r²SCAN gives BeNaSb (P63/mmc, hexagonal) a theoretical minimum direct energy gap of 1.94 eV.
HSE gives LaBa2Cl7 (C2/c, monoclinic) a theoretical minimum direct energy gap of 5.70 eV.
r²SCAN gives ZnCaGe2O6 (R3, rhombohedral) a theoretical minimum direct energy gap of 4.05 eV.
HSE gives SnTiO3 (R-3, rhombohedral) a theoretical minimum direct energy gap of 2.99 eV, a density of 4.17 g/cm3 and a formation energy with respect to competing phases of 7 meV atom⁻¹.
HSE gives Zn3GeP2S2 (Pmc21, orthorhombic) a theoretical minimum direct energy gap of 1.49 eV, a density of 4.08 g/cm3 and a formation energy with respect to competing phases of 15 meV atom⁻¹.
r2SCAN+rVV10 predicts that Hg3MoO2F4 (C2) (no spin) has a theoretical minimum direct energy gap of 1.56 eV.
r²SCAN predicts that TlLiO2 (Pnma, orthorhombic) has a theoretical minimum direct energy gap of 0.95 eV.
HSE predicts that WLi2O4-IV (C2/c, monoclinic) has a theoretical minimum direct energy gap of 5.57 eV and a theoretical E_g (with SOC) of 5.28 eV. Experiment gives WLi2O4 (R-3) an optical gap of 4.1 eV (direct-transition Tauc fit, Kubelka-Munk Tauc plot).
HSE predicts that AgLuS2 (I41md, tetragonal) has a theoretical minimum direct energy gap of 3.15 eV, a density of 6.75 g/cm3 and a formation energy with respect to competing phases of 28 meV atom⁻¹.
r2SCAN+rVV10 gives I-Cu2WS4 (I-42m) a theoretical minimum direct energy gap of 1.94 eV.
HSE predicts that Pb3Te2Br2 (C2/m) has a theoretical minimum direct energy gap of 1.64 eV.
HSE predicts that TlBS2 (R-3m, rhombohedral) has a theoretical minimum direct energy gap of 2.61 eV.